Calculated properties

1. Ag<sub>2</sub>SnTeS<sub>2</sub> (Imm2), (010) facet, terminated by Ag over S, from the bulk band edges: HSE06 valence band maximum below the vacuum level 5.68 eV
2. RbHgSbSe<sub>3</sub> (P2<sub>1</sub>/c), (010) facet, terminated by half a layer of Hg over RbSe, from the bulk band edges: r²SCAN+rVV10 valence band maximum below the vacuum level 4.12 eV
3. Cu<sub>2</sub>Al<sub>2</sub>TeS<sub>3</sub> (C2), (001) facet, terminated by Cu over Te, from the bulk band edges: HSE06 valence band maximum below the vacuum level 5.80 eV
4. CaSi(PO<sub>4</sub>)<sub>2</sub> (C2/m), (11-2) facet, terminated by O over O, from the bulk band edges: HSE06 valence band maximum below the vacuum level 9.00 eV
5. Mn4B2S6O25 (P-3), (10-10) surface, ending in O over O, from the bulk band edges: r²SCAN+U valence band maximum below the vacuum level 7.81 eV
6. BaSrCa<sub>2</sub>Te<sub>4</sub> (P2/m), (10-1) facet, terminated by BaCaTe<sub>2</sub> over Te, from the bulk band edges: r²SCAN+rVV10 valence band maximum below the vacuum level 4.44 eV
7. Cd<sub>3</sub>SeS<sub>2</sub> (Fdd2), (100) facet, terminated by Cd<sub>3</sub>SeS<sub>2</sub> over Cd<sub>3</sub>SeS<sub>2</sub>, from the bulk band edges: HSE06 valence band maximum below the vacuum level 6.52 eV
8. LaInO<sub>3</sub> (lanthanum indium oxide) (P6<sub>3</sub>/mmc), (11-20) facet, terminated by LaInO<sub>3</sub> over LaInO<sub>3</sub>, from the bulk band edges: r²SCAN valence band maximum below the vacuum level 5.61 eV
9. Ba3Sc2WO9 (P-3m1), (10-11) surface, ending in ScO2 over BaO, from the bulk band edges: HSE06 valence band maximum below the vacuum level 4.97 eV
10. Sn2TeSe3 (Pm), (20-1) surface, ending in Se over Sn and Te, from the bulk band edges: HSE06 valence band maximum below the vacuum level 5.50 eV
11. chalcopyrite silver selenogallate (I-42d), (101) facet, terminated by Ag over Se, from the bulk band edges: r²SCAN valence band maximum below the vacuum level 5.46 eV
12. Sr<sub>6</sub>YFe(BO<sub>3</sub>)<sub>6</sub> (R-3), (11-20) facet, terminated by SrO over Sr, from the bulk band edges: HSE06 valence band maximum below the vacuum level 4.96 eV